Computed values

crystal & case & theory & remark & result \\
\hline
β-Si3N4(10-10) with NH2 and NH coverages of 4.5 and 4.5 nm⁻² & etch step (*N)3Si(OH) + H2O(g) → (*N)2Si(OH)2 + *NH (H2O breaking the Si-N back bond, with a neighbouring group of the surface as the proton's relay), 1.32 nm² surface cell & HSE06-D3(BJ)//r²SCAN+rVV10 & - & computed pre-reaction bandgap of the thin slab with surface states 4.81 eV; pre-reaction highest occupied energy level of the slab with respect to vacuum -5.63 eV; energy of the lowest unoccupied state of the initial slab, referenced to vacuum -0.81 eV; computed electronic band gap of the product-adsorbed thin slab, with surface states included 4.90 eV \\
clean AlAs(001)-c(4×4)β & reaction In(CH3)3(g) → In(CH3)2* + CH3* (dissociative adsorption) at the two atoms of one dimer (bare As and bare As), central dimer of the block, 1.28 nm² supercell & HSE06-D3(BJ)//r²SCAN+rVV10 & its k-points omit Γ, so the gap may be too wide & computed pre-reaction bandgap of the thin slab with surface states included 1.63 eV; vacuum-aligned highest occupied eigenvalue of the initial slab -5.55 eV; E_LUMO of the slab vs. vacuum (before the step) -3.92 eV \\
α-quartz SiO2(0001) with 9.7 geminal silanols per nm² & reaction O-H* + WF6 → O-WF5* + HF (first ligand exchange), 1.44 nm² cell & HSE06-D3(BJ)//r²SCAN+rVV10 & - & computed pre-reaction bandgap of the thin slab with surface states included 7.64 eV; vacuum-aligned highest occupied eigenvalue of the initial slab -9.30 eV; E_LUMO of the slab vs. vacuum (before the step) -1.66 eV; computed band gap of the thin slab after the reaction step (surface states included, any gas-phase product removed) 4.43 eV; energy of the slab's highest occupied state with respect to vacuum after reaction and desorption of any gaseous byproduct -9.39 eV; energy of the slab's lowest unoccupied state relative to the vacuum level after reaction and removal of any gas-phase product -4.96 eV \\
Si(100)-2×1 fully terminated by H–Si–Si–H dimers & reaction Si-H* + SiH3(NMe2) → Si-SiH3* + HNMe2 (ligand exchange on a hydrogen-ended surface), 1.18 nm² supercell & r²SCAN+rVV10 & its k-points omit Γ, so the gap may be too wide & computed pre-reaction bandgap of the thin slab with surface states included 1.69 eV; computed thin-slab E_g at the TS including surface states 1.57 eV; computed band gap of the thin slab after the reaction step (surface states included, any gas-phase product removed) 1.70 eV \\
a-InGaZnO4 (6.9 OH/nm²) & reaction OH* + H2S → SH* + H2O (surface group's replacement), 1.16 nm² supercell & HSE06-D3(BJ)//r²SCAN+rVV10 & one patch of a glass that a learned potential made & computed pre-reaction bandgap of the thin slab with surface states included 3.01 eV; vacuum-aligned highest occupied eigenvalue of the initial slab -6.69 eV; E_LUMO of the slab vs. vacuum (before the step) -3.68 eV \\
hydroxylated β-Ga2O3(010) with 5.8 μ1-OH and 5.8 μ-OH per nm² & etch step *Ga + *OH + HBr(g) → *Ga-Br + H2O(g) (HBr turning OH into H2O), 1.37 nm² surface cell & HSE06-D3(BJ)//r²SCAN+rVV10 & the saddle covers only a later part of the step & computed E_g of the thin slab at the TS, surface states included 3.42 eV \\
a-HfO2 (6.7 OH/nm²) & reaction O-H* + TiCl4 → O-TiCl3* + HCl (first ligand exchange), 1.19 nm² supercell & r²SCAN+rVV10 & one patch of a glass that a learned potential made & computed pre-reaction bandgap of the thin slab with surface states included 4.26 eV; computed band gap of the thin slab after the reaction step (surface states included, any gas-phase product removed) 2.64 eV \\
Ge(111) surface with each topmost Ge atom bonded to one H atom & etch step (*Ge)3GeH + F(g) → (*Ge)3Ge• + HF(g) (F• taking H), 1.25 nm² surface cell & HSE06-D3(BJ)//r²SCAN+rVV10 & its k-points omit Γ, so the gap may be too wide & computed pre-reaction bandgap of the thin slab with surface states 1.82 eV; pre-reaction highest occupied energy level of the slab with respect to vacuum -4.88 eV; energy of the lowest unoccupied state of the initial slab, referenced to vacuum -3.06 eV; computed band gap E_g of the thin slab after reaction (surface states included, any gas-phase product removed) 0.92 eV; slab HOMO energy vs. vacuum after reaction, with any gas-phase product removed -4.88 eV; lowest unoccupied energy level of the slab relative to vacuum after the reaction step and removal of any gaseous product -3.96 eV \\